HfO2:(Sr,Nb) in the polar Pca2₁ phase, on 6.25% and 12.5% of cation sites respectively (stress-free, one quasi-random Hf26Nb4Sr2O64 cell, lowest unconstrained path found for polarization reversal in 32 formula units) was studied in r2SCAN+rVV10 (remark: not checked against measurements), where its switching barrier equals 30.2 meV per formula unit. Within LDA, wurtzite-structure AlN containing 8.33 at.% magnesium and 8.33 at.% titanium relative to total cations ((0001) film at -2% biaxial strain, one quasi-random Al40Mg4Ti4N48 cell, lowest unconstrained path found for polarization reversal in 48 formula units) (remark: not checked against measurements) is found to have a switching barrier of 90.1 meV per formula unit. wurtzite-structure ZnO containing 25 at.% sodium and 25 at.% indium relative to total cations (stress-free, one quasi-random Zn24Na12In12O48 cell, uniform polarization reversal through the layered hexagonal structure) was studied in r2SCAN (remark: not checked against measurements), where its switching barrier equals 19.8 meV per formula unit, its energy of the reversed state relative to the start, with the dopants left in place equals -5.4 meV per formula unit and its spontaneous polarization (half the charge switched along c) equals 62.3 μC/cm². wurtzite-structure AlN containing 8.33 at.% beryllium and 8.33 at.% silicon relative to total cations (stress-free, one quasi-random Al40Be4Si4N48 cell, lowest unconstrained path found for polarization reversal in 48 formula units) was studied in r2SCAN (remark: not checked against measurements), where its switching barrier equals 74.2 meV per formula unit. wurtzite AlN with Mg on 16.7% of the cation sites and Ti on 16.7% of the cation sites ((0001) film at -2% biaxial strain, one quasi-random Al32Mg8Ti8N48 cell, uniform polarization reversal through the layered hexagonal structure) was studied in HSE06 on r2SCAN+rVV10 geometries (remark: not checked against measurements), where its switching barrier equals 407.0 meV per formula unit. HfO2:(Mg,Nb) in the polar Pca2₁ phase, on 3.12% and 6.25% of cation sites respectively (stress-free, one quasi-random Hf29Nb2MgO64 cell, uniform polarization reversal with oxygen crossing the cation planes, through Pbcm) was studied in r2SCAN (remark: not checked against measurements), where its switching barrier equals 171.5 meV per formula unit, its energy of the reversed state relative to the start, with the dopants left in place equals -1.9 meV per formula unit and its spontaneous polarization (half the charge switched along c) equals 70.0 μC/cm². Within r2SCAN+rVV10, polar orthorhombic (Pca21) Hf0.25Zr0.75O2 with Ge on 3.12% of the cation sites (stress-free, one quasi-random Zr24Hf7GeO64 cell, uniform polarization reversal through the tetragonal structure) (remark: not checked against measurements) is found to have a switching barrier of 29.4 meV per formula unit, an energy of the reversed state relative to the start, with the dopants left in place of 0.2 meV per formula unit and a spontaneous polarization (half the charge switched along c) of 49.1 μC/cm². Within r2SCAN+rVV10, polar orthorhombic (Pca21) HfO2 with Al on 12.5% of the cation sites and Mo on 6.25% of the cation sites (stress-free, one quasi-random Hf26Al4Mo2O64 cell, lowest unconstrained path found for polarization reversal in 32 formula units) (remark: not checked against measurements; the path passes a structure below both polar states; the saddle is unconfirmed) is found to have a switching barrier of 4.9 meV per formula unit. the polar orthorhombic Pca2_1 phase of HfO2 with 12.5% of its cations replaced by La plane by plane in adjacent planes normal to its a axis and 3.12% of its O sites vacant for charge compensation (stress-free, Hf28La4O62 cell, uniform polarization reversal with the polar and spacer layers swapping roles) was studied in PBEsol (remark: not checked against measurements), where its switching barrier equals 73.2 meV per formula unit, its energy of the reversed state relative to the start, with the dopants left in place equals 47.3 meV per formula unit and its spontaneous polarization (half the charge switched along c) equals 43.7 μC/cm². the noncentrosymmetric orthorhombic Pca2₁ polymorph of ZrO2 ((101) film at +2% biaxial strain, uniform polarization reversal with the polar and spacer layers swapping roles) was studied in PBEsol (remark: not checked against measurements), where its switching barrier equals 26.1 meV per formula unit and its spontaneous polarization (half the charge switched along c) equals 48.3 μC/cm². wurtzite Zn0.67Mg0.33O doped with Ce (4.17% of cation sites), charge-compensated by cation vacancies (4.17% of cation sites) (stress-free, one quasi-random Zn28Mg16Ce2O48 cell, lowest unconstrained path found for polarization reversal in 48 formula units) was studied in r2SCAN (remark: not checked against measurements), where its switching barrier equals 31.3 meV per formula unit. Within r2SCAN, Hf0.5Zr0.5O2:(Mg,Ta) in the polar Pca2₁ phase, on 3.12% and 6.25% of cation sites respectively (stress-free, one quasi-random Zr15Hf14Ta2MgO64 cell, lowest unconstrained path found for polarization reversal in 32 formula units) (remark: not checked against measurements) is found to have a switching barrier of 54.3 meV per formula unit. scandium-doped HfO2 in the polar Pca2_1 phase, Sc on 6.25% of cation sites with compensating V_O on 1.56% of O sites ((001) film at -2% biaxial strain, one quasi-random Hf30Sc2O63 cell, uniform polarization reversal with the polar and spacer layers swapping roles) was studied in PBEsol (remark: not checked against measurements), where its switching barrier equals 67.2 meV per formula unit, its energy of the reversed state relative to the start, with the dopants left in place equals 17.7 meV per formula unit and its spontaneous polarization (half the charge switched along c) equals 55.9 μC/cm². Within r2SCAN+rVV10, wurtzite Al0.75Sc0.25N with Ca on 8.33% of the cation sites and Zr on 8.33% of the cation sites (stress-free, one quasi-random Al28Sc12Zr4Ca4N48 cell, lowest unconstrained path found for polarization reversal in 48 formula units) (remark: not checked against measurements) is found to have a switching barrier of 49.1 meV per formula unit. Within HSE06 on r2SCAN+rVV10 geometries, wurtzite Al0.75Sc0.25N with Ca on 2.08% of the cation sites and Si on 2.08% of the cation sites (stress-free, one quasi-random Al34Sc12SiCaN48 cell, uniform polarization reversal through the layered hexagonal structure) (remark: not checked against measurements) is found to have a switching barrier of 129.8 meV per formula unit. HfO2:(Y,W) in the polar Pca2₁ phase, on 12.5% and 6.25% of cation sites respectively (stress-free, one quasi-random Hf26Y4W2O64 cell, uniform polarization reversal with the polar and spacer layers swapping roles) was studied in r2SCAN+rVV10 (remark: not checked against measurements; another path to the same state is lower), where its switching barrier equals 71.1 meV per formula unit. strontium-doped Hf0.25Zr0.75O2 in the polar Pca2_1 phase, Sr on 6.25% of cation sites with compensating V_O on 3.12% of O sites (stress-free, one quasi-random Zr23Hf7Sr2O62 cell, uniform polarization reversal with oxygen crossing the cation planes, through Pbcm) was studied in LDA (remark: not checked against measurements), where its switching barrier equals 124.4 meV per formula unit, its energy of the reversed state relative to the start, with the dopants left in place equals 0.5 meV per formula unit and its spontaneous polarization (half the charge switched along c) equals 62.3 μC/cm². lanthanum-doped HfO2 in the polar Pca2_1 phase, La on 6.25% of cation sites with compensating V_O on 1.56% of O sites ((001) film at -3% biaxial strain, one quasi-random Hf30La2O63 cell, uniform polarization reversal with the polar and spacer layers swapping roles) was studied in LDA (remark: not checked against measurements), where its switching barrier equals 74.2 meV per formula unit, its energy of the reversed state relative to the start, with the dopants left in place equals 47.1 meV per formula unit and its spontaneous polarization (half the charge switched along c) equals 60.2 μC/cm². Within HSE06 on r2SCAN+rVV10 geometries, wurtzite AlN doped with Si (6.25% of cation sites), charge-compensated by cation vacancies (2.08% of cation sites) ((0001) film at 0% biaxial strain, one quasi-random Al44Si3N48 cell, lowest unconstrained path found for polarization reversal in 48 formula units) (remark: not checked against measurements) is found to have a switching barrier of 68.4 meV per formula unit. polar orthorhombic ZrO2 (Pca2₁) with N on 3.12% of anion sites, charge-compensated by vacancies on 1.56% of O sites ((111) film at -2% biaxial strain, Zr32O61N2 cell, lowest unconstrained path found for polarization reversal in 32 formula units) was studied in r2SCAN+rVV10 (remark: not checked against measurements), where its switching barrier equals 24.0 meV per formula unit. Within HSE06 on r2SCAN+rVV10 geometries, wurtzite-structure Al0.75Sc0.25N containing 8.33 at.% magnesium and 8.33 at.% hafnium relative to total cations (stress-free, one quasi-random Al28Sc12Hf4Mg4N48 cell, lowest unconstrained path found for polarization reversal in 48 formula units) (remark: not checked against measurements) is found to have a switching barrier of 43.3 meV per formula unit. strontium-doped HfO2 in the polar Pca2_1 phase, Sr on 6.25% of cation sites with compensating V_O on 3.12% of O sites ((001) film at +2% biaxial strain, one quasi-random Hf30Sr2O62 cell, lowest unconstrained path found for polarization reversal in 32 formula units) was studied in HSE06 on r2SCAN+rVV10 geometries (remark: not checked against measurements; the path passes a structure below both polar states), where its switching barrier equals 29.5 meV per formula unit. Within LDA, scandium-doped ZrO2 in the polar Pca2_1 phase, Sc on 12.5% of cation sites with compensating V_O on 3.12% of O sites ((111) film at 0% biaxial strain, one quasi-random Zr28Sc4O62 cell, lowest unconstrained path found for polarization reversal in 32 formula units) (remark: not checked against measurements; the polar phase is strongly distorted) is found to have a switching barrier of 4.9 meV per formula unit. Within LDA, calcium-doped Hf0.5Zr0.5O2 in the polar Pca2_1 phase, Ca on 6.25% of cation sites with compensating V_O on 3.12% of O sites ((001) film at +2% biaxial strain, one quasi-random Hf15Zr15Ca2O62 cell, uniform polarization reversal with the polar and spacer layers swapping roles) (remark: not checked against measurements) is found to have a switching barrier of 41.0 meV per formula unit, an energy of the reversed state relative to the start, with the dopants left in place of 34.2 meV per formula unit and a spontaneous polarization (half the charge switched along c) of 42.5 μC/cm².